Computed values

crystal; symmetry; system; theory; remark; result
PdIrLa2; No. 123; cobalt atom occupying an iridium lattice site (Co_{Ir}), 1-in-8 replacement; DFT-PBEsol; -; density of states within about 0.4 eV of the Fermi level 0.631 states/eV per atom
Zr2N2O; No. 12; neutral zirconium vacancy (V_{Zr}) (6-fold site), 30-atom supercell, elemental reference states; DFT-HSE06; doubtful: it includes the strain energy of another functional's geometry; defect formation energy 13.42 eV
NiTa2S4; No. 164; -; r²SCAN+rVV10; doubtful; orbital moment of the most magnetic element 0.055 μB
Ga5Cu6Sc3; No. 12; neutral scandium vacancy (V_{Sc}) (12-fold site), cell size N_atoms = 28; DFT-PBEsol; -; density of states within about 0.4 eV of the Fermi level 0.484 states/eV per atom
BiSbSeTe2; No. 10; -; PET-OMAD-S+D3(BJ) (machine-learned potential); -; "shear modulus (Hill average) 20.94 GPa; Young's modulus (Hill average) 54.48 GPa; highest zone-centre vibration of the computed cell 164.4 cm⁻¹; energy of mixing from Sb2SeTe2 and Bi2SeTe2 in the R-3m structure -0.258 meV/atom; Poisson's ratio (Hill average) 0.301"
Cu3Au-type Ir3Nb; -; rhenium atom occupying a niobium lattice site (Re_{Nb}), 1-in-8 replacement; DFT-PBEsol; -; density of states within about 0.4 eV of the Fermi level 0.470 states/eV per atom
Y8ZnAl2; C2/m; (010) surface, 7.6 Å film; DFT-HSE06; doubtful: it includes the strain energy of another functional's geometry; surface energy 1.09 J/m²
TlLiCs2Cl6; No. 225; -; DFT (LDA); -; "theoretical widest gap near the Fermi level 3.326 eV; theoretical gap between filled and empty levels 1.307 eV"
CdCo2F6; P-31m; (10-10) surface, 4.5 Å film; DFT-PBEsol; -; surface energy 0.73 J/m²
Ti2Sr2As2OF2; No. 139; (100) slab, 8.0 Å thick; r²SCAN+SOC; -; ionization potential 2.68 eV
scheelite-type lutetium orthovanadate; No. 88; (101) slab, 9.0 Å thick; r²SCAN+rVV10; -; ionization potential 6.44 eV
CuNi5; No. 123; (101) slab, 4.8 Å thick; DFT-PBEsol; -; "density of states within about 0.2 eV of the Fermi level 1.762 states/eV per atom; spin polarisation near the Fermi level -77.46 %; largest spin moment on one atom 0.774 μB"
Zr2TaSi2; P4/mbm; (100) surface, 13.7 Å film; DFT-r2SCAN; -; "mean distance to the nearest neighbour 2.592 Å; distance between the film's outermost nuclei 12.44 Å; shortest distance between two atoms 2.437 Å"
CrW2Se4Te2; No. 156; neutral selenium vacancy (V_{Se}) (site 3 of 4), cell size N_atoms = 36; mBEEF; doubtful: the moment doesn't fit the electron count, so bands are partly filled on this k-mesh; "net spin moment of the cell 10.74 μB; largest spin moment on one atom 3.112 μB"
Sn4Pd5Ag3Zr4; No. 215; -; DFT-HSE06; -; energy of formation -0.63 eV per atom
Pd6TaTe; No. 123; neutral palladium vacancy (V_{Pd}) (next to 8 Pd, 2 Ta and 2 Te), cell size N_atoms = 32; DFT-r2SCAN; -; "mean outward shift of the defect site's first shell of neighbours -0.051 Å; largest shift of a host atom 0.112 Å"
Ga3Rh; No. 136; (100) slab, 9.7 Å thick; DFT-r2SCAN; -; surface energy 1.44 J/m²
Rh2FeTi3; No. 123; (110) slab, 4.1 Å thick; DFT-HSE06; doubtful: it includes the strain energy of another functional's geometry; surface energy 2.28 J/m²
hexagonal molybdenum disilicide; -; beryllium atom occupying a silicon lattice site (Be_{Si}), 1-in-18 replacement; r²SCAN+D3(BJ)-ATM; -; theoretical gap between filled and empty levels 0.000 eV
Ta6Al7; R-3m; (10-11) surface, 13.1 Å film; PET-OMat-S (machine-learned potential); -; surface energy 1.92 J/m²
Co3CrMg2S8; No. 166; neutral sulfur antisite on the magnesium site (S_{Mg}), cell size N_atoms = 28; DFT-r2SCAN; not the ground state; "mean outward shift of the defect site's first shell of neighbours 0.093 Å; largest shift of a host atom 0.116 Å"
V2Nb2CN3; No. 156; (11-20) slab, 7.2 Å thick; r²SCAN+D3(BJ); doubtful: it includes the strain energy of another functional's geometry; surface energy 3.17 J/m²
CuZrGeAs; No. 129; -; DFT (LDA); -; density of states within about 0.4 eV of the Fermi level 0.189 states/eV per atom
Mo3Nb2Si10; No. 69; neutral molybdenum antisite on the niobium site (Mo_{Nb}), 45-atom supercell, elemental reference states; DFT-PBEsol; -; defect formation energy -0.11 eV
Al4InAs4Sb; No. 44; -; DFT-r2SCAN; -; "density 4.263 g/cm³; mean distance to the nearest neighbour 2.509 Å; mean distance from In to its 4 nearest neighbours 2.688 Å"
Zr2N; No. 141; oxygen atom occupying a nitrogen lattice site (O_{N}), 1-in-10 replacement; DFT-r2SCAN; -; density of states within about 0.4 eV of the Fermi level 0.427 states/eV per atom
GeSi2N4; No. 6; -; DFT-PBEsol; -; volume 11.1 Å³ per atom
AgAu5; No. 65; -; DFT-PBEsol; -; density of states within about 0.2 eV of the Fermi level 0.298 states/eV per atom
TiP4; C2/c; -; AM05; doubtful: it includes the strain energy of another functional's geometry; energy of formation -0.46 eV per atom
RuEu2H6; No. 225; -; EV93; doubtful: so small a gap may close between the k-points; theoretical band gap 0.05 eV
CuPtLa3; No. 12; (010) slab, 8.1 Å thick; r²SCAN+D3(BJ)-ATM; -; work function 2.89 eV
layered perovskite distrontium ruthenate; No. 139; -; SevenNet-0 (machine-learned potential); -; energy of formation -2.11 eV per atom